{"formula": "ZrSn2S4Se2", "sg": "C2/m", "xc": "rVV10", "remark": "without LO-TO splitting", "highest optical phonon frequency at Γ [1/cm]": 304}
{"formula": "ordered Hf0.5Ti1.5Pd", "sg": "P4mm", "xc": "SevenNet-l3i5 (machine-learned potential)", "remark": "without LO-TO splitting", "highest optical phonon frequency at Γ [1/cm]": 245}
{"formula": "NiCrSrP2", "sg": "I-4m2", "xc": "MACE-MPA-0 (machine-learned potential)", "remark": "without LO-TO splitting", "highest optical phonon frequency at Γ [1/cm]": 298}
{"formula": "FeRh5Ga4", "sg": "P4/mmm", "xc": "DFT (PBEsol)", "remark": "without LO-TO splitting", "highest optical phonon frequency at Γ [1/cm]": 250}
{"formula": "Al3B2P4As", "sg": "Cm", "xc": "PET-MAD-S 1.6 (machine-learned potential)", "remark": "without LO-TO splitting", "highest optical phonon frequency at Γ [1/cm]": 679}
{"formula": "Ir8V", "sg": "I4/mmm", "xc": "MACE-MPA-0 (machine-learned potential)", "remark": "without LO-TO splitting", "highest optical phonon frequency at Γ [1/cm]": 211}
{"formula": "Y2CuAs2", "sg": "P63/mmc", "xc": "PET-MAD-S 1.6 (machine-learned potential)", "remark": "without LO-TO splitting", "highest optical phonon frequency at Γ [1/cm]": 240}
{"formula": "BiSnAg2Au2", "sg": "I4mm", "xc": "DFT (PBEsol)", "remark": "without LO-TO splitting", "highest optical phonon frequency at Γ [1/cm]": 145}
{"formula": "Ni2CoIrSc4", "sg": "R-3m", "xc": "DFT (PBEsol)", "remark": "without LO-TO splitting", "highest optical phonon frequency at Γ [1/cm]": 279}
{"formula": "Pd2Ni", "sg": "C2/m", "xc": "MEAM (force field)", "remark": "without LO-TO splitting", "highest optical phonon frequency at Γ [1/cm]": 227}
{"formula": "ordered W0.5Mo0.5Pd2", "sg": "P4/mmm", "xc": "DFT (PBEsol)", "remark": "without LO-TO splitting", "highest optical phonon frequency at Γ [1/cm]": 237}
{"formula": "ordered MgBr0.5I1.5", "sg": "Pm", "xc": "DFT-LDA", "remark": "without LO-TO splitting", "highest optical phonon frequency at Γ [1/cm]": 286}
{"formula": "AlKFr2Cl6", "sg": "Fm-3m", "xc": "DFT (PBEsol)", "remark": "without LO-TO splitting", "highest optical phonon frequency at Γ [1/cm]": 342}
{"formula": "SrCa5Zn6", "sg": "Cmmm", "xc": "PET-OMat-S (machine-learned potential)", "remark": "without LO-TO splitting", "highest optical phonon frequency at Γ [1/cm]": 175}
{"formula": "MgSi2O5", "sg": "Cmcm", "xc": "SevenNet-l3i5+D3(BJ) (machine-learned potential)", "remark": "without LO-TO splitting", "highest optical phonon frequency at Γ [1/cm]": 906}
{"formula": "Al4ZnIr5", "sg": "P4/mmm", "xc": "DFT (PBEsol)", "remark": "without LO-TO splitting", "highest optical phonon frequency at Γ [1/cm]": 445}
{"formula": "InZnNi4Hf2", "sg": "P-3m1", "xc": "MACE-MPA-0 (machine-learned potential)", "remark": "without LO-TO splitting", "highest optical phonon frequency at Γ [1/cm]": 234}
{"formula": "NbHf4C5", "sg": "I4/m", "xc": "DFT (PBEsol)", "remark": "without LO-TO splitting", "highest optical phonon frequency at Γ [1/cm]": 642}
{"formula": "CuAg3Co3", "sg": "R3m", "xc": "PET-OMat-S (machine-learned potential)", "remark": "without LO-TO splitting", "highest optical phonon frequency at Γ [1/cm]": 266}
{"formula": "Fe2ScYCGe2", "sg": "Cm", "xc": "r2SCAN meta-GGA", "remark": "without LO-TO splitting", "highest optical phonon frequency at Γ [1/cm]": 912}
{"formula": "WTa10", "sg": "C2/m", "xc": "EAM (force field)", "remark": "without LO-TO splitting", "highest optical phonon frequency at Γ [1/cm]": 164}
{"formula": "AuLaAs", "sg": "P3m1", "xc": "DFT (PBEsol)", "remark": "without LO-TO splitting", "highest optical phonon frequency at Γ [1/cm]": 193}
{"formula": "Pt3TaMg2", "sg": "P4/mmm", "xc": "MACE-MPA-0 (machine-learned potential)", "remark": "without LO-TO splitting", "highest optical phonon frequency at Γ [1/cm]": 278}
{"formula": "Ni4CoFe", "sg": "Pmm2", "xc": "DFT (PBEsol)", "remark": "without LO-TO splitting", "highest optical phonon frequency at Γ [1/cm]": 285}
{"formula": "NbY4N5", "sg": "I4", "xc": "DFT (PBEsol)", "remark": "without LO-TO splitting", "highest optical phonon frequency at Γ [1/cm]": 511}
{"formula": "HgSr2AsSb", "sg": "Cmc2_1", "xc": "DFT (PBEsol)", "remark": "without LO-TO splitting", "highest optical phonon frequency at Γ [1/cm]": 165}
{"formula": "MnZr4", "sg": "I4/m", "xc": "MACE-MPA-0 (machine-learned potential)", "remark": "without LO-TO splitting", "highest optical phonon frequency at Γ [1/cm]": 152}
{"formula": "AuLaAsH", "sg": "P3m1", "xc": "DFT (PBEsol)", "remark": "without LO-TO splitting", "highest optical phonon frequency at Γ [1/cm]": 1262}
{"formula": "Ir4FeRu4", "sg": "I4/mmm", "xc": "DFT (PBEsol)", "remark": "without LO-TO splitting", "highest optical phonon frequency at Γ [1/cm]": 236}
{"formula": "Co6Ta2B", "sg": "Fm-3m", "xc": "DFT (PBEsol)", "remark": "without LO-TO splitting", "highest optical phonon frequency at Γ [1/cm]": 707}
{"formula": "Bi2SnBa2", "sg": "Cmc2_1", "xc": "DFT (PBEsol)", "remark": "without LO-TO splitting", "highest optical phonon frequency at Γ [1/cm]": 134}
{"formula": "VTiNb2O8", "sg": "Imm2", "xc": "PET-OMat-S (machine-learned potential)", "remark": "without LO-TO splitting", "highest optical phonon frequency at Γ [1/cm]": 737}